First-principles data

XeF₂ adsorbed on α-cristobalite SiO₂(101) with 4.9 × 10¹⁴ single silanols per cm², coverage 0.61 per nm², reacted: split into XeOHF (with OH from the surface, unbound) and F (on Si), 1 Xe-F bond opened / ωB97M-V//r2SCAN+rVV10 (remark: the same calculation in r2SCAN+rVV10 missed its lab check; other products may be lower) / E_ads for reactive adsorption from the gas phase (negative if exothermic) -0.72 eV
HCOOH adsorbed on Si(100)-(2×1) with one NH₂ and one H per dimer, all NH₂ on the same side of the row, coverage 0.85 per nm², reacted: 1 of its O on 1 Si, its C on 1 Si, inserted into a surface bond, and in the surface 1 Si-Si bond opened / rev-vdW-DF2//r2SCAN+rVV10 (remark: not checked against measurements; other products may be lower) / E_ads for reactive adsorption from the gas phase (negative if exothermic) -0.84 eV